DFT results

| Compound | Symmetry | Case | Method | Remark | Result |
|---|---|---|---|---|---|
| the reaction Al(EtCp)(CH3)2* → Al(CH3)2* + (EtCp)* on Al/Ir-terminated IrAl(110) | - | - | rev-vdW-DF2 | this method puts whole depositions too far uphill | reaction energy for separately adsorbed reactants and products 0.13 eV |
| TaPd2 | Immm | - | RPBE | not checked against measurements | combined area of the spin-up and spin-down Fermi surfaces 31.0 Å⁻²; v_F (Fermi-surface average) 5.50 ×10⁵ m/s; DOS at E_F 0.634 states/(eV atom) |
| rock salt Ga0.75Sc0.25N with La on 8.33% of the cation sites | - | stress-free, one quasi-random Ga32Sc12La4N48 cell | DFT-LDA | the same calculation in r2SCAN+rVV10 missed its lab check | E − E_wz 389.0 meV per formula unit |
| gaseous ZnMe(OtBu) | - | name: (tert-butoxo)(methyl)zinc | ωB97M-V without VV10//ωB97X-D3(BJ) | not checked against measurements | mean static electronic polarisability 13.8 Å3 |
| gas-phase dissociative ionization e⁻ + SiMe2(OSiH3) → SiMe(OSiH3) + CH3⁺ + 2 e⁻ | - | - | ωB97M-V//ωB97X-D3(BJ) | not checked against measurements | E_th (thermochemical, 0 K) 11.92 eV |
| gas-phase dissociative ionization e⁻ + SiMe3(dmae) → SiMe2(dmae) + CH3⁺ + 2 e⁻ | - | dmae: 2-dimethylaminoethoxo | B2GP-PLYP-D3(BJ)//ωB97X-D3(BJ) | not checked against measurements | E_th (thermochemical, 0 K) 13.62 eV |
| rhombohedral YOF | - | point defect C_{O} | r2SCAN meta-GGA | - | C–O nearest-neighbour bond length for charge +6 1.28 Å; C off-site displacement, q = +6 1.95 Å; C–O nearest-neighbour bond length for charge +4 1.31 Å; C off-site displacement, q = +4 1.10 Å; C–O nearest-neighbour bond length for charge +2 1.35 Å; C off-site displacement, q = +2 0.30 Å |
| Y-substituted wurtzite Al₀.₆₇Sc₀.₃₃N (8.33% cation-site substitution) | - | (0001) growth plane, +3% biaxial strain, disorder represented by a single quasi-random Al₂₈Sc₁₆Y₄N₄₈ supercell | r²SCAN+rVV10 | not checked against measurements | open-circuit longitudinal sound velocity along the c axis 7.95 km s⁻¹ |
| SiCl₂F₂(ads) → SiClF₂(ads) + Cl(ads) on CoSi(100) with mixed Co/Si termination | - | - | harmonic transition-state theory on optB88-vdW//rev-vdW-DF2 | the same calculation in rev-vdW-DF2 missed its lab check on barriers; an adsorbed state has a lower form, perhaps behind a barrier; DFT didn't follow the whole path | log10 of the forward rate constant in s⁻¹ at 200 °C 8.5; log10 of the forward rate constant in s⁻¹ at 300 °C 9.1; log10 of the forward rate constant in s⁻¹ at 400 °C 9.5 |
| O adatom layer on the (111) face of copper | - | surface cell area 0.9 nm² | r²SCAN+rVV10//rev-vdW-DF2 | the surface itself rearranges; may be too high, as it was run without spin; may be far too high, as forms that rebuild the surface were set aside | average formation energy per adsorbate with respect to O₂ gas, 12.2 adsorbates/nm² -1.21 eV |
| Si₃₀C₁₀O₅₅H₃₀ model of organosilicate glass (SiCOH) with a methyl-to-silicon ratio of 1:3 | - | one H2O molecule, single-cell bottleneck in a ring containing 10 silicon and 10 oxygen atoms, center-to-nearest-atom distance 2.58 Å in the pristine glass, closest approach 1.86 Å between H and O | r²SCAN+rVV10 | not checked against measurements; the glass is a bond-switching model | activation energy for permeation, from the gas phase to the top of the easiest path through the glass -0.08 eV; bottleneck energy of the easiest diffusion path through the glass, relative to the most stable site 0.47 eV; zero-point energy correction to the permeation barrier 0.10 eV |
| gas-phase reaction Rh(Me-amd)(CO)2 + NH3 → Rh(NH2)(CO)2 + HMe-amd | - | Me-amd: N,N'-dimethylacetamidinato | r²SCAN-D4//PBE0-D3(BJ) | not checked against measurements; the saddle lies below the separated products; the reactants first form a complex; the barrier from the reactants' complex may be much higher | Δ‡H (one step, 298 K, from separated reactants) -21.9 kJ mol⁻¹ |
| 5-layer stack of WSe2 in AbA CaC AbA BaB AbA stacking | - | stacking order: bottom → top, anions: uppercase | rev-vdW-DF2 with spin-orbit coupling | not checked against measurements | CBM energy at 0.56 of the distance from Γ to K, referenced to the top-surface vacuum level -4.129 eV; layer-resolved CBM weight (layer 1, numbered bottom to top) 14 %; layer-resolved CBM weight (layer 2, numbered bottom to top) 42 %; layer-resolved CBM weight (layer 3, numbered bottom to top) 31 %; layer-resolved CBM weight (layer 4, numbered bottom to top) 9 %; layer-resolved CBM weight (layer 5, numbered bottom to top) 4 % |
| [TaO(C₆H₄NO₂)(OH)₂(H₂O)]⁰(aq) | - | distorted octahedral, singlet, ligand bound by 1 carboxyl O and 1 ring N; ligand, in any protonation state: picolinate | ωB97M-V/SMD//B3LYP-D4 with no outer waters | - | Ta IAO atomic charge 1.87 e; intrinsic atomic orbital charge on the picolinate ligand -0.40 e; mean IAO charge of the hydroxo ligands -0.42 e; IAO-derived charge on the oxo (=O) ligand -0.78 e; IAO charge on the water ligand 0.14 e; intrinsic atomic orbital (IAO) charge of the most positive hydrogen 0.436 e |
| individual Cu atom on the (111) surface of Rh | - | no chemical reaction with the support | RPBE | the same calculation in r2SCAN+rVV10 missed its lab check | energy gain on adsorption of an isolated atom, E(slab) + E(free atom) − E(adatom/slab) 2.58 eV |
| NbF⁺ formation from gas-phase NbOF (e⁻ + NbOF → NbF⁺ + O + 2e⁻) | - | - | CCSD(T)//ωB97X-D3(BJ) | not checked against measurements; some of this molecule's thresholds have a large triples correction | E_th (thermochemical, 0 K) 15.01 eV |
| rock-salt LaSe | - | DFT-r2SCAN optimised crystal structure | PBEsol + Boltzmann transport with a constant mean free path | the same calculation in r2SCAN missed its lab check; without dispersion, so weakly bound layers or chains may lie too far apart | single-band carrier concentration at 295 K from the absolute value of the mean R_H 2.12 ×10²² cm⁻³; Hall mobility at 295 K divided by the mean free path in nm 2.39 cm² V⁻¹ s⁻¹ |
| the gas-phase dissociation Pt(O2CH)⁺ → Pt⁺ + O2CH | - | - | ωB97M-V//ωB97X-D3(BJ) | not checked against measurements; includes a large, rough spin-orbit shift | ΔE of dissociation at 0 K 3.23 eV |
| 4H-SiC | P63mc | Mn on Si's site, on the 2a site with 4 C neighbours at a mean 1.88 Å | DD-RSH-CAM | - | Mn–C nearest-neighbour bond length for charge +1 2.00 Å; Mn off-site displacement, q = +1 0.02 Å; Mn–C nearest-neighbour bond length for charge 0 2.02 Å; Mn off-site displacement, q = 0 0.05 Å; Mn–C nearest-neighbour bond length for charge -1 2.03 Å; Mn off-site displacement, q = -1 0.03 Å |
| amorphous In-Ga-Zn oxide (In:Ga:Zn = 4:1:1) | - | O atom (bonded to 4 In; 3.34 Å from the defect) at an O vacancy (charge +2; the missing O was bonded to 3 In and 1 Zn; nearest metals Zn at 2.1 Å, In at 2.4 Å, In at 2.7 Å, In at 2.8 Å and Ga at 3.2 Å) | LAK on r²SCAN geometries | such values missed their lab check; a learned potential made the glass; includes a lasting rearrangement of the glass; the sign means little, as η is near 1 | ¹⁷O QCC (C_Q) 2.50 MHz |
| 16-formula-unit cell of α-PbO₂-phase TiO₂ containing 1 N and 1 F in place of O atoms | - | most stable configuration found, fully relaxed cell | DFT-LDA | the same calculation in r2SCAN+rVV10 missed its lab check; these methods wrongly put other TiO2 phases below rutile; the α-PbO2-type cell's phonons weren't tested | relative phase energy E − E(rutile) -22.1 meV per formula unit |
| Pca21-phase Hf₀.₅Zr₀.₅O₂ with silicon on 3.12% of its cation sites and charge-uncompensated vacancies on 1.56% of its O sites | - | 0 GPa, Zr₁₆Hf₁₅SiO₆₃ quasirandom supercell, single configuration, single domain, 1-axis on the long axis, 3-axis on the polarization vector as defined from cubic fluorite | HSE06 hybrid DFT | not checked against measurements | stiffness coefficient C11 333 GPa; stiffness coefficient C22 381 GPa; stiffness coefficient C33 383 GPa; stiffness coefficient C23 123 GPa; stiffness coefficient C13 93 GPa; stiffness coefficient C12 121 GPa |
| C11b WSi2(110) / 4 atomic planes of bcc Ta(110) / C11b WSi2(110) junction | - | bottom-up layer order, 3:7:3 surface meshes in the common cell, largest strain 1.9%, in-plane misorientation of close-packed rows 6° between layers 1 and 2 and 6° between layers 2 and 3 | PBEsol + SOC + Landauer transport | the same calculation in r2SCAN missed its lab check on sharp joins of pure metals; an idealized interface; sensitive to the cell, as the crystal has few channels | RA 10.7 fΩ m²; average reflection probability R 58.0 %; area-normalised Landauer conductance, G/A 0.05437 ×10¹⁵ S/m² |
| a free-standing (011) film of 6 cation layers cut from polar orthorhombic (Pca21) ZrO2 | - | polar axis c, 1×2 cell, with 1 × (O²⁻ added on the positive face and O²⁻ taken off on the negative face) per 76 Å² cell | one-shot HSE06 on r²SCAN+rVV10 orbitals and geometries | not checked against measurements | surface energy γ (mean of both faces) 1.45 J/m2; relative energy ΔE referenced to monoclinic P21/c bulk 633.7 meV per cation; energy of the uncleaved crystal above the bulk monoclinic phase (space group P21/c) 62.4 meV per cation |
| amorphous In-Ga-Zn oxide (In:Ga:Zn = 2:2:1) | - | O atom (bonded to 3 In; 2.38 Å from the defect) at interstitial H (charge -1; as a hydroxyl; nearest metals Ga at 2.3 Å, In at 2.5 Å, In at 2.7 Å, In at 2.9 Å and Zn at 3.2 Å) | HSE06 on r²SCAN geometries | such values missed their lab check; a learned potential made the glass; metals trap two of the electrons, and in HSE06 such forms are almost never as stable as charge +1 | ¹⁷O QCC (C_Q) 6.17 MHz |
| the aqueous conversion of [In(C2H7NO)2(H2O)2]³⁺ (distorted octahedral, singlet, ligand bound by 2 alcohol OH and 2 amine N, protonated at coordinated alcohol O ×2) to [In(C2H7NO)2(H2O)4]³⁺ (pentagonal bipyramidal, singlet, ligand bound by 1 alcohol OH and 2 amine N, protonated at alcohol O and coordinated alcohol O) | - | balanced by liquid water; ligand, in any protonation state: ethanolamine | r²SCAN-D4/SMD//B3LYP-D4 with no outer waters | not checked against measurements | standard Gibbs free energy change at 25 °C 18.1 kJ mol⁻¹ |
| SbF₂⁺ formation from gas-phase SbF₃ (e⁻ + SbF₃ → SbF₂⁺ + F + 2e⁻) | - | - | B2GP-PLYP-D3(BJ)//ωB97X-D3(BJ) | not checked against measurements | E_th (thermochemical, 0 K) 13.56 eV |
| β-Si₃N₄ | - | point defect Ir_{Si}, minimum-energy configuration at every charge state | HSE06 hybrid DFT | not checked against measurements | ΔE_form at ε_vol = -1.5% (hydrostatic), q = +1, E_F at VBM 134 meV; ΔE_form at ε_vol = +1.5% (hydrostatic), q = +1, E_F at VBM -138 meV; formation energy at -2% (001) biaxial strain relative to the unstrained crystal, charge state +1, Fermi level at the valence band maximum 159 meV; formation energy at +2% (001) biaxial strain relative to the unstrained crystal, charge state +1, Fermi level at the valence band maximum -253 meV; change in defect formation energy at -1% strain under uniaxial stress along [100] for charge state +1, most favorable orientation, Fermi level at the VBM -34 meV; change in defect formation energy at +1% strain under uniaxial stress along [100] for charge state +1, most favorable orientation, Fermi level at the VBM -93 meV |
| model 2 of the SiO₂/Si(001) interface | - | O atom (bonded to 3 Si at 1.77 to 1.80 Å; 1.8 Å from the defect's centre; 0.1 Å into the amorphous SiO2 from the interface) at a Si dangling bond (backed by three O) (charge +1; 1.5 Å into the amorphous SiO2 from the interface) in a stack | r²SCAN ΔSCF on HSE06 geometries | atoms' shifts narrowly missed their lab check; one small model of the interface | O 1s BE shift (reference: mean peak position inside the amorphous SiO₂, defect absent) 1.24 eV |
| V on Ru(0001) in pseudomorphic registry | - | - | DFT (PBEsol) | the same calculation in r2SCAN+rVV10 missed its lab check on wetting | energy per atom to add ML 1, referenced to strain-free bulk metal (negative if wetting) 0.09 eV; film growth energy per atom for monolayer 2, referenced to the relaxed bulk metal -0.14 eV; film growth energy per atom for monolayer 3, referenced to the relaxed bulk metal 0.09 eV; change in surface free energy from the first ML at 0 K, with the metal chemical potential set to the bulk metal 0.22 J/m2 |
| an isolated pair of neutral Mg and Ca atoms | - | lowest electronic state found, spin-unrestricted | scalar-relativistic MP2 | unlike r2SCAN's | N_α − N_β at R = 2.2 Å 2 |
| α-As2Te3 | C2/m | interstitial H | r²SCAN+rVV10 | - | hydrogen Bader net charge at a total defect charge of +1 -0.17 e; hydrogen Bader net charge at a total defect charge of -1 -0.27 e |